Calculated properties

| Formula | Symmetry | System | Theory | Remark | Change in relaxed work of separation per Ca atom (bulk-to-surface segregation energy, negative if embrittling) [eV] | Relative shift of the relaxed separation work from the pure-crystal value [%] | Relaxed W_sep (total for the two surfaces) [J m⁻²] |
|---|---|---|---|---|---|---|---|
| AlN | P63mc, no. 186 | (10-10) cleavage with Ca replacing Al atoms at the fracture plane, wurtzite structure, 1.62 Ca per nm² or 1 per 4 primitive cells of the plane, neutral cell, cut between atomic planes 1.79 Å apart, with Al and N outermost on both sides | r2SCAN+rVV10 on r2SCAN geometries | not checked against measurements; may depend on the slab's thickness | -3.64 | -18.0 | 4.30 |